| Formula | Case | Method | Remark | Result |
|---|---|---|---|---|
| α-cristobalite SiO2(101) slab terminated by 4.9 single Si–OH groups per nm² of surface | etch step (*NH)SiF2(CH3) + HF(g) + NH3(g) → *NH2 + NH3(g) + SiF3(CH3)(g) (HF breaking the last Si-N back bond, with NH3 as the proton's relay), A_cell = 1.63 nm² | HSE06-D3(BJ)//r2SCAN+rVV10 | r2SCAN+rVV10 missed its lab check on barriers; a lower path may exist; a proton is already shared or passed in the adsorbed state | Ea (from the adsorbed state) 0.64 eV |
| amorphous Si2N2O terminated with 1.7 NH2, 3.4 OH and 3.4 NH groups per nm² | etch step (*NH)2(*O)Si(OH) + HF(g) + HF(g) → (*NH)2SiF(OH) + *OH + HF(g) (HF breaking the Si-O back bond, with a second HF as the proton's relay), at the Si atom initially bonded to two O (1.62, 1.66 Å) and two N (1.70, 1.73 Å), 1.66 Å bond cleaved, 1.18 nm² surface cell | r2SCAN+rVV10 | this method missed its lab check on barriers; a higher saddle may lie on the way; a lower path may exist; its edge-sharing tetrahedra may be unusually reactive; one patch of a glass that a learned potential made; one site of one small amorphous model; the surface is metastable, as it has a lower form | Ea (from the adsorbed state) 2.60 eV; TS energy relative to isolated reactants 0.87 eV; reverse activation barrier with respect to the adsorbed final state 2.04 eV |
| F/Si(110) at a coverage of one F on every top-layer Si atom | etch step (*Si)(*SiF)2SiF + HCl(g) → (*Si)(*SiF)SiClF + *SiHF (HCl breaking the Si-Si chain bond), A_cell = 1.25 nm² | HSE06-D3(BJ)//r2SCAN+rVV10 | r2SCAN+rVV10 missed its lab check on barriers | Ea (from the adsorbed state) 2.02 eV; TS energy relative to isolated reactants 1.84 eV; reverse activation barrier 1.64 eV; overall reaction barrier, taken as the greatest climb from any state to one after it 2.02 eV |
| fluorine-passivated Si0.5Ge0.5(100)-2×1 surface with a single F bonded to every dimer atom | etch step F2(g) → F (on a further Ge and a further Si) + F (on the site's neighbour Si), with the surface's Ge-Si parted (the first reaction of F2 near the Ge-Si back bond of (*Ge)(*Si)(*SiF)GeF), at a site with one Ge that starts bonded to F at 1.75, Si at 2.40, Si at 2.47 and Ge at 2.44 Å, 1.22 nm² cell | rev-vdW-DF2//r2SCAN+rVV10 | r2SCAN+rVV10 missed its lab check on barriers; another bond may react more easily; one random arrangement of the alloy; the saddle may be that of another motion | Ea (from the adsorbed state) 0.05 eV; TS energy relative to isolated reactants -0.11 eV; reverse activation barrier 6.28 eV; overall reaction barrier, taken as the greatest climb from any state to one after it 0.05 eV |
| (0001)-oriented β-Si3N4 covered by NH2 and NH species at respective areal densities of 6.0 and 6.0 per nm² | etch step (*N)SiF3 + H(g) → *N• + SiHF3(g) (H• breaking the last Si-N back bond, from the Si side; once the site has reacted with 2 HF), A_cell = 1.50 nm² | HSE06-D3(BJ)//r2SCAN+rVV10 | this method missed its lab check on barriers; a lower path may exist; any barrier to the etchant's arrival is left out; semilocal DFT tends to lower or remove radicals' barriers; the saddle covers only a later part of the step | Ea (from the adsorbed state) 0.92 eV; TS energy relative to isolated reactants 0.91 eV; effective barrier (largest energy rise from an earlier to a later state along the pathway, including desorption) 0.92 eV |
| clean GaAs(111)A-2×2 | reaction Si2H6(g) → SiH3* + SiH3* (dissociative adsorption; SiH3 goes to the Ga atom and SiH3 to the As atom) at two bonded surface atoms (bare Ga and bare As), 1.66 nm² cell | RPBE//r2SCAN+rVV10 | r2SCAN+rVV10 missed its lab check on barriers | Ea from the adsorbed state 1.83 eV; ETS relative to separated reactants 2.10 eV; barrier for the reverse reaction 1.53 eV; effective energy barrier (largest climb from any state to any later state on the path) 2.10 eV |
| F-covered monoclinic HfO2(-111), 18.3 F atoms/nm² | ligand transfer F* + AlCl2(CH3) → Cl* + AlFCl(CH3), which hands Cl to a top Hf atom (originally bonded to 5 F and 3 O), 1.31 nm² slab cell | rev-vdW-DF2//r2SCAN+rVV10 | r2SCAN+rVV10 missed its lab check on barriers; a higher saddle may lie on the way; a lower path may exist; other bonds change too; the barrier may be largely the molecule's release from another site; the starting site has a lower form; the surface is metastable, as it has a lower form | Ea from the adsorbed state 1.49 eV; transition state energy with respect to the separated reactants 0.40 eV; reverse activation barrier relative to an intermediate 0.15 eV |
| a-Al2O3 with 7.2 OH/nm² | reaction O-H* + AlMe3 → O-AlMe2* + CH4 (first ligand exchange), in-plane supercell area 1.11 nm² | RPBE//r2SCAN+rVV10 | r2SCAN+rVV10 missed its lab check on barriers; one patch of a glass that a learned potential made | Ea from the adsorbed state 0.39 eV; ETS relative to separated reactants -0.35 eV; Eb,rev referenced to the adsorbed products 1.82 eV |
| GaN(0001) with 0.75 ML OH and 0.25 ML H2O on the uppermost Ga atoms (ML per top Ga) | reaction O-H* + ZnEt2 → O-ZnEt* + C2H6 (first ligand exchange), in-plane supercell area 1.05 nm² | rev-vdW-DF2//r2SCAN+rVV10 | r2SCAN+rVV10 missed its lab check on barriers; a higher saddle may lie on the way; other bonds change too; the polar slab has an unscreened field; the saddle covers only a later part of the step | activation barrier relative to the start of the reaction pathway 0.04 eV; ETS relative to separated reactants -2.09 eV; overall reaction barrier, maximum energy rise from any state to a subsequent state, including product desorption 0.21 eV |
| H-terminated diamond(110) | reaction H(g) + H* → H2(g) (abstraction by a radical) at a surface C atom, in-plane supercell area 1.07 nm² | HSE06-D3(BJ)//r2SCAN+rVV10 | r2SCAN+rVV10 missed its lab check on barriers | Ea from the adsorbed state 0.07 eV; ETS relative to separated reactants 0.09 eV; Eb,rev referenced to the adsorbed products 0.44 eV; overall reaction barrier, maximum energy rise from any state to a subsequent state, including product desorption 0.09 eV |
| θ-TaN(0001), with a full layer of NH in the places of the next N | reaction N-Ta(NMe2)4* + H → N-Ta(NMe2)3(NMeCH2)* + H2 (hydrogen abstraction by a radical; following N-H* + Ta(NMe2)5 → N-Ta(NMe2)4* + HNMe2; the grafted Ta is bonded to one N of the surface), 0.89 nm² cell | RPBE//r2SCAN+rVV10 | not checked against measurements; its electronic state is in doubt | Ea from the adsorbed state -0.04 eV; ETS relative to separated reactants 0.01 eV; Eb,rev referenced to the adsorbed products 1.01 eV; overall reaction barrier, maximum energy rise from any state to a subsequent state, including product desorption 0.05 eV |
| Ge(100)-(2×1) with one OH and one H per dimer, all OH on the same side of the dimer row | reaction O-H* + InMe3 → O-InMe2* + CH4 (first ligand exchange), in-plane supercell area 1.28 nm² | RPBE//r2SCAN+rVV10 | r2SCAN+rVV10 missed its lab check on barriers | Ea from the adsorbed state 0.46 eV; ETS relative to separated reactants 0.61 eV; Eb,rev referenced to the adsorbed products 1.61 eV; overall reaction barrier, maximum energy rise from any state to a subsequent state, including product desorption 0.61 eV |
| clean AlN(000-1) (2×2) Al-adatom surface | reaction AlCl3(g) → AlCl2* + Cl* (dissociative adsorption; AlCl2 goes to the N rest atom and Cl to the Al adatom) at an adatom and the nearest rest atom (bare Al and bare N), A_cell = 1.00 nm² | RPBE//r2SCAN+rVV10 | r2SCAN+rVV10 missed its lab check on barriers | activation energy Ea measured from the adsorbed state 0.39 eV; TS energy relative to isolated reactants -3.58 eV; activation energy of the backward reaction 1.31 eV |
| otherwise adsorbate-free AlAs(110) | reaction CH3* → CH2* + H* (decomposition of an adsorbed fragment; the group's H moves to a surface Al atom that is two bonds from its site, and its C atom bonds to a surface As atom that is bonded to its site) at two bonded surface atoms (Al-CH3 and As-H), A_cell = 1.36 nm² | rev-vdW-DF2//r2SCAN+rVV10 | r2SCAN+rVV10 missed its lab check on barriers | activation energy 2.85 eV; activation energy of the backward reaction 1.63 eV |
| glassy HfF4 | ligand transfer F* + HI → I* + HF, which hands I to a top Hf atom (originally bonded to 6 F), 1.39 nm² slab cell | RPBE//r2SCAN+rVV10 | r2SCAN+rVV10 missed its lab check on barriers; one site of one small amorphous model | Ea from the adsorbed state 0.70 eV; transition state energy with respect to the separated reactants 0.92 eV; reverse barrier height referenced to the adsorbed products 0.10 eV; overall activation energy with desorption included, taken as the largest climb from any state to a later one 0.92 eV |
| clean Nb(110) | reaction CoCp(CO)2 → Co(C5H5)(CO)* + CO* (dissociative adsorption), in-plane supercell area 1.23 nm² | rev-vdW-DF2//r2SCAN+rVV10 | r2SCAN+rVV10 missed its lab check on barriers; a higher saddle may lie on the way | Ea from the adsorbed state 0.54 eV; ETS relative to separated reactants -4.73 eV; barrier for the reverse reaction 0.33 eV |
| otherwise H-covered 3C-SiC(001)-2×1 | reaction SiCl4(g) → SiCl3* + Cl* (dissociative adsorption) at the two atoms of one dimer (bare Si and bare Si), in-plane supercell area 1.52 nm² | HSE06-D3(BJ)//r2SCAN+rVV10 | r2SCAN+rVV10 missed its lab check on barriers | Ea from the adsorbed state 0.12 eV; ETS relative to separated reactants -0.53 eV; barrier for the reverse reaction 2.79 eV; effective energy barrier (largest climb from any state to any later state on the path) 0.12 eV |